Calculated properties

Sr2ZrHfO6 [#38]; TPSS; calculated lowest direct band-gap energy E_dir 4.009 eV
silver antimony selenide (AgSbSe2) [#156], at 4 GPa; DFT (PBEsol); calculated energy gap 0.2 eV [measured: AgSbSe2 (Fm-3m) at ambient pressure: band gap 0.58 eV (298 K)]
Cd2HgSeTe2 [#156], +0.75% biaxial strain in the (0001) plane; Stillinger-Weber (force field); strain energy Es 0.924 meV per atom; half-trace of the in-plane stress tensor (compression negative) 0.618 GPa
Hf2Zr2Se4Te3S, 2D form, -2% uniaxial strain along a shortest lattice vector; DFT (PBE) (remark: doubtful); work function 4.9 eV
Ba2RuNbO6 [P4/mmm], +3% biaxial strain in the (001) plane, other dimensions held; DFT (r2SCAN); electronic DOS in a window of about ±0.2 eV centered on the Fermi energy 0.245 states/eV per atom; electron spin polarization in an energy window around EF -62.75 %; largest local magnetic moment (spin contribution) 1.066 μB
ordered In0.5Ga0.5Sb [#156]; DFT (PBE) (remark: doubtful); elastic tensor component C44 18.05 GPa; ν (Hill average) 0.263; theoretical Vickers hardness (Hv, empirical model) 3.348 GPa; longitudinal acoustic velocity (polycrystalline average) 3.604 km s⁻¹; transverse wave speed cT in a polycrystalline solid 2.046 km s⁻¹; elastic-constant Debye temperature TD 210.0 K
PbGa4 [#125]; MACE-MPA-0 (machine-learned potential); Voigt–Reuss–Hill shear modulus 4.66 GPa; VRH-averaged elastic modulus E 13.48 GPa; elastic tensor component C11 52.72 GPa; elastic tensor component C12 39.39 GPa; elastic tensor component C13 31.74 GPa; elastic tensor component C33 61.16 GPa
indium nitride (InN); rSCAN; bulk modulus K 143 GPa [measured: bulk modulus 139 GPa (wurtzite, from measured elastic constants)]